Calculated properties

monoclinic HfO2 (P21/c), La on Hf's site next to interstitial H, charge +1, spin 1/2, about C1 symmetry, nucleus: Hf with 7 O at 2.00 to 2.32 Å, 2.1 Å from the atom with the most spin by r2SCAN on HSE06 geometries -> Voronoi atomic spin population ρ -0.012 electrons
4H-CSi (P63mc), nearest-neighbor F_C–V_Si pair, 4H polytype, charge +2, spin 3/2, on the hexagonal site of Si and the quasi-cubic site of C, about Cs symmetry, nucleus: Si with 4 C at 1.84 to 1.89 Å, 1.84 Å from the atom with the most spin by r2SCAN on HSE06 geometries (remark: a state with opposed spins is lower; not HSE06's ground state) -> Voronoi atomic spin population ρ 0.009 electrons
c-Si, nearest-neighbor In_Si–Sn_Si pair, charge 0, spin 1/2, about C3v symmetry, nucleus: Si with 3 Si at 2.34 to 2.35 Å and 1 Sn at 2.52 Å, 2.52 Å from the atom with the most spin, mean of 3 alike by DD-PBE0 on HSE06 geometries -> Voronoi atomic spin population ρ 0.027 electrons
quartz (O2Si) (P3221), nearest-neighbor C_Si–Cu_i pair, charge +2, spin 1/2, about C1 symmetry, nucleus: Si with 4 O at 1.59 to 1.68 Å and 1 Cu at 2.61 Å, 2.61 Å from the atom with the most spin by PBEsol on HSE06 geometries -> Voronoi atomic spin population ρ 0.000 electrons